Simulation summary

* In2AlP2As (P3m1, No. 156), neutral Al(P) center (next to 1 Al and 3 In), 24-atom host supercell: PBE mean outward shift of the defect site's first shell of neighbours 0.104 Å, largest shift of a host atom 0.205 Å
* Te (Pm-3m), (001) surface, 16.0 Å film: PBE density of states within about 0.2 eV of the Fermi level 0.628 states/eV per atom